Calculated properties

With DFT-r2SCAN, we obtain for Si4Ge2CSn [P3m1] (P3m1 order with 31% unlike pairs) an average DOS within approximately ±0.4 eV of the Fermi level of 0.157 states/eV per atom.

With DFT (LDA), we obtain for TiReS3Se [P3m1] (-2% biaxial strain in the (0001) plane) (remark: doubtful) an average DOS within approximately ±0.4 eV of the Fermi level of 0.614 states/eV per atom.

With DFT-r2SCAN, we obtain for Si3C2Ge [Cm] (+1.5% biaxial strain in the (001) plane, other dimensions held) an average DOS within approximately ±0.4 eV of the Fermi level of 0.101 states/eV per atom and a mean in-plane stress (negative in compression) of 4.377 GPa.

With DFT-PBE, we obtain for KCoNiIn9 [P-6m2] (-1.2% biaxial strain in the (10-10) plane) (remark: doubtful: the k-mesh, or the interpolation on it, may be too coarse) an average DOS within approximately ±0.4 eV of the Fermi level of 0.320 states/eV per atom.

Calculations on WSiC2 [Cm] with DFT-PBE (remark: doubtful: the average over energy may be far from the value at the Fermi level itself, and can even change the other way) yield an average DOS within approximately ±0.4 eV of the Fermi level of 0.343 states/eV per atom.

With PW91, we obtain for CaHf2W2S6 [P4/mmm] (at 15 GPa) an average DOS within approximately ±0.4 eV of the Fermi level of 0.403 states/eV per atom.

With SCAN, we obtain for CoAgP4 [P2_1/c] (on the lattice of CoAgAs4) an average DOS within approximately ±0.4 eV of the Fermi level of 0.447 states/eV per atom.

With WC, we obtain for TaNbRu2 [P4mm] (at 2 GPa) (remark: doubtful: the average over energy may be far from the value at the Fermi level itself, and can even change the other way) an average DOS within approximately ±0.4 eV of the Fermi level of 0.857 states/eV per atom.

With DFT-PBEsol, we obtain for HfZrNb2O8 [Amm2] (+2% biaxial strain in the (001) plane, other dimensions held) (remark: doubtful: the average over energy may be far from the value at the Fermi level itself, and can even change the other way) an average DOS within approximately ±0.4 eV of the Fermi level of 0.557 states/eV per atom.

With DFT-PBE, we obtain for Ru2Cl3Br3 [Pm] (+1% biaxial strain in the (001) plane, other dimensions held) (remark: doubtful) an average DOS within approximately ±0.4 eV of the Fermi level of 0.633 states/eV per atom.

Calculations on V2CoNiSi8 [R3m] (-1% biaxial strain in the (0001) plane) with DFT-PBE yield an average DOS within approximately ±0.4 eV of the Fermi level of 0.440 states/eV per atom, a strain energy of 2.739 meV atom⁻¹ and a mean in-plane stress (negative in compression) of -3.174 GPa.

With DFT-PBE, we obtain for Co2Ni3CuAl6 [Cm] (-4.5% uniaxial strain along [001]) an average DOS within approximately ±0.4 eV of the Fermi level of 0.486 states/eV per atom, a strain energy of 18.07 meV atom⁻¹ and an axial stress under uniaxial loading (tensile positive) of -10.95 GPa.

Calculations on W2MoReS8 [Imm2] (-2.4% uniaxial strain along [100]) with PBE+D3(BJ) yield an average DOS within approximately ±0.4 eV of the Fermi level of 0.214 states/eV per atom, a strain energy of 6.410 meV atom⁻¹ and an axial stress under uniaxial loading (tensile positive) of -5.194 GPa.

Calculations on NbNi9Ga2 [P4/mmm] (+2% biaxial strain in the (001) plane) with WC (remark: doubtful: the average over energy may be far from the value at the Fermi level itself, and can even change the other way) yield an average DOS within approximately ±0.4 eV of the Fermi level of 0.554 states/eV per atom.

With rVV10, we obtain for antiperovskite Cu3AgN (remark: doubtful) an average DOS within approximately ±0.4 eV of the Fermi level of 0.319 states/eV per atom.

With DFT (LDA), we obtain for 1T'-molybdenum(IV) telluride (+4.5% biaxial strain in the (001) plane) an average DOS within approximately ±0.4 eV of the Fermi level of 0.448 states/eV per atom.

With DFT-PBEsol, we obtain for Ta3Ir2Co6Al [Cm] (at 3 GPa) an average DOS within approximately ±0.4 eV of the Fermi level of 1.104 states/eV per atom.

Calculations on Co3In2Te2 [R-3m] (spins alternating (0001) planes) with DFT-PBEsol yield an average DOS within approximately ±0.4 eV of the Fermi level of 0.972 states/eV per atom, a maximum local spin moment of 0.424 μ_B and an energy difference ΔE relative to the calculation started from ferromagnetic (FM) order of 3.52 meV per Co atom.

With DFT-PBE, we obtain for BaSrPt10 [P6/mmm] an average DOS within approximately ±0.4 eV of the Fermi level of 0.744 states/eV per atom.

With DFT-PBEsol, we obtain for Hf4Mo2CN5 [P-3m1] an average DOS within approximately ±0.4 eV of the Fermi level of 0.383 states/eV per atom.

With DFT-PBE, we obtain for ZrRuCo5Ge6 [Cmm2] (-1.5% biaxial strain in the (010) plane) an average DOS within approximately ±0.4 eV of the Fermi level of 0.714 states/eV per atom.

Calculations on W2VCrN4 [Pmm2] (+2% uniaxial strain along [100], other dimensions held) with DFT-PBE yield an average DOS within approximately ±0.4 eV of the Fermi level of 0.562 states/eV per atom, a strain energy of 6.521 meV atom⁻¹ and an axial stress under uniaxial loading (tensile positive) of 11.01 GPa.

With DFT-r2SCAN, we obtain for Co2Ni3Si10 [I4/mmm] (-1.5% biaxial strain in the (001) plane) an average DOS within approximately ±0.4 eV of the Fermi level of 0.148 states/eV per atom.

Calculations on Ni2GeSi [Pm] with DFT-PBE yield an average DOS within approximately ±0.4 eV of the Fermi level of 0.331 states/eV per atom.